We ran rev-vdW-DF2 on the reaction CH3Cl* → CH3* + Cl* on W(110) (remark: this method missed its lab check; a structure isn't fully relaxed) and found that its reaction barrier measured from the adsorbed reactant is 0.34 eV and its transition-state level on the energy profile, with the gas-phase reactant as zero is -0.32 eV.
When the reaction SiF3I* → SiF3* + I* on Si-terminated MnP-type RhSi(011) (axes b < a < c) is calculated with RPBE//rev-vdW-DF2 (remark: the reactant is unbound in this method, so this means little), the reaction barrier measured from the adsorbed reactant is 0.80 eV.
We ran r²SCAN+rVV10//rev-vdW-DF2 on dissociation of adsorbed Mo(CH₃C(CH₂)(CH₃)N) into Mo* and CH₃C(CH₂)(CH₃)N* on Mo(321) (remark: the same calculation in rev-vdW-DF2 missed its lab check; an earlier saddle may be higher) and found that its reaction barrier measured from the adsorbed reactant is 0.76 eV.
When the elementary step CH₃CH₂CH* + * → CH₃CH₂C* + H* on TaSi₂(101̄2) with Si termination is calculated with RPBE//rev-vdW-DF2, the reaction barrier measured from the adsorbed reactant is 0.53 eV.
When the reaction Al(N(CH3)2)(C2H5)* → Al(N(CH3)2)* + C2H5* on Al-terminated γ-TiAl(110) is calculated with rev-vdW-DF2 (remark: this method missed its lab check), the reaction barrier measured from the adsorbed reactant is 0.84 eV.
We ran optB88-vdW//rev-vdW-DF2 on CHC(O)O* → CC(O)O* + H* on Ru(101̄5) (remark: the same calculation in rev-vdW-DF2 missed its lab check) and found that its reaction barrier measured from the adsorbed reactant is 0.39 eV.
When the surface reaction cyclo[CH₂CH₂CH₂CH₂CH₂]* → cyclo[CH₂CH₂CH₂CH₂CH]* + H* over the Si-terminated (110) plane of Mo₃Si is calculated with rev-vdW-DF2 (remark: this method missed its lab check; the barrier may be too low, as DFT didn't follow the whole path), the reaction barrier measured from the adsorbed reactant is 1.06 eV and the transition-state level on the energy profile, with the gas-phase reactant as zero is 0.58 eV.
When BO* → B* + O* on Si-terminated NbSi₂(101̄2) is calculated with rev-vdW-DF2 (remark: this method missed its lab check), the reaction barrier measured from the adsorbed reactant is 0.67 eV.
We ran rev-vdW-DF2 on the reaction AlHCl2* → AlHCl* + Cl* on Al/Co-terminated CoAl(110) (remark: this method missed its lab check) and found that its reaction barrier measured from the adsorbed reactant is 0.13 eV and its transition-state level on the energy profile, with the gas-phase reactant as zero is -2.62 eV.
When the elementary step Al(CH₃)₂Cl* + * → Al(CH₃)₂* + Cl* on RuAl(100) with Al termination is calculated with RPBE//rev-vdW-DF2, the reaction barrier measured from the adsorbed reactant is 0.46 eV and the transition-state level on the energy profile, with the gas-phase reactant as zero is -0.42 eV.
We ran optB88-vdW//rev-vdW-DF2 on decomposition of adsorbed Ir(CH₂CHCH₂)(CO) to adsorbed Ir(CO) and adsorbed CH₂CHCH₂ on the Ir(111) surface (remark: the same calculation in rev-vdW-DF2 missed its lab check) and found that its reaction barrier measured from the adsorbed reactant is 0.63 eV.
When the reaction MoF* → Mo* + F* on Mo/N-terminated β-Mo2N(001) is calculated with rev-vdW-DF2 (remark: this method missed its lab check), the reaction barrier measured from the adsorbed reactant is 1.07 eV.
We ran RPBE//rev-vdW-DF2 on CHC* dissociation into CH* and C* on Ni(111) and found that its reaction barrier measured from the adsorbed reactant is 1.35 eV.
We ran r²SCAN+rVV10//rev-vdW-DF2 on the reaction Rh(CH2CHCHCH2)(Cp)* → Rh(cyclo[CCHCHCHCH])(CH2CHCHCH2)* + H* on Rh(211) (remark: the same calculation in rev-vdW-DF2 missed its lab check; the slab's lower magnetic state isn't used) and found that its reaction barrier measured from the adsorbed reactant is 0.50 eV and its transition-state level on the energy profile, with the gas-phase reactant as zero is -3.88 eV.
We ran r²SCAN+rVV10//rev-vdW-DF2 on the reaction AlFI* → AlF* + I* on Al/Ir-terminated IrAl(110) (remark: the same calculation in rev-vdW-DF2 missed its lab check; DFT didn't follow the whole path) and found that its reaction barrier measured from the adsorbed reactant is 0.09 eV.
When the reaction Ni(CH2CHCH2)(Cp)* → Ni(Cp)* + CH2CHCH2* on Al/Ni-terminated NiAl(110) precovered with 12.8 Al per nm² (in-plane cell area 0.94 nm²) is calculated with r²SCAN+rVV10//rev-vdW-DF2 (remark: the same calculation in rev-vdW-DF2 missed its lab check on clean surfaces' barriers; DFT didn't follow the whole path), the reaction barrier measured from the adsorbed reactant is 0.52 eV and the transition-state level on the energy profile, with the gas-phase reactant as zero is -0.26 eV.
When the reaction C2H5* → C2H4* + H* on Si-terminated tetragonal WSi2(112) is calculated with r²SCAN+rVV10//rev-vdW-DF2 (remark: the same calculation in rev-vdW-DF2 missed its lab check), the reaction barrier measured from the adsorbed reactant is 1.99 eV.
When the BC(a) → B(a) + C(a) step on the Al₃Ta(110) slab terminated by Al is calculated with RPBE//rev-vdW-DF2, the reaction barrier measured from the adsorbed reactant is 2.23 eV.
When the reaction CHNH* → CH* + NH* on Si-terminated PtSi(011) (axes b < a < c) is calculated with r²SCAN+rVV10//rev-vdW-DF2 (remark: the same calculation in rev-vdW-DF2 missed its lab check), the reaction barrier measured from the adsorbed reactant is 2.26 eV.
We ran rev-vdW-DF2 on decomposition of adsorbed Co(CH₂CHCH₂)(CO)₂ to adsorbed Co(CO)₂ and adsorbed CH₂CHCH₂ on Co/Si-terminated CoSi(100) (remark: this method missed its lab check) and found that its reaction barrier measured from the adsorbed reactant is 0.74 eV.
When SiFN(CH₃)₂* dissociation into SiN(CH₃)₂* and F* on the Si-terminated C49-TiSi₂(021) surface (a < c < b) is calculated with r²SCAN+rVV10//rev-vdW-DF2 (remark: the same calculation in rev-vdW-DF2 missed its lab check), the reaction barrier measured from the adsorbed reactant is 0.99 eV.
We ran optB88-vdW//rev-vdW-DF2 on BN* + * → B* + N* on Ni/Si-terminated NiSi(111), with * a surface site (remark: the same calculation in rev-vdW-DF2 missed its lab check; the barrier may be far too high, as the path may not begin at the reactant's lowest pose) and found that its reaction barrier measured from the adsorbed reactant is 1.63 eV.
We ran RPBE//rev-vdW-DF2 on the reaction Ru(CH3NC(CH3)NCH2)(Me-amd)(CO)2* → Ru(Me-amd)(CO)2* + CH3NC(CH3)NCH2* on Ru/Si-terminated CsCl-type RuSi(110) (Me-amd: N,N'-dimethylacetamidinate) and found that its reaction barrier measured from the adsorbed reactant is 0.91 eV.
When the reaction CH3NHC* → CH3NC* + H* on Cu(111) is calculated with rev-vdW-DF2 (remark: this method missed its lab check), the reaction barrier measured from the adsorbed reactant is 1.43 eV.